[SOGGA] Ni2Ga2Al intermetallic (space group P-3m1, No. 164), -1% biaxial strain in the (0001) plane: near-Fermi-level density of states (DOS, window half-width ≈ 0.2 eV) = 0.263 states/eV per atom, strain energy = 3.029 meV/atom, mean biaxial stress (tension positive) = -3.418 GPa
[optB88-vdW] Mg2BaSeS2 (space group Immm, No. 71), -1.5% uniaxial strain along [001]: average volume per atom = 24.7 A^3/atom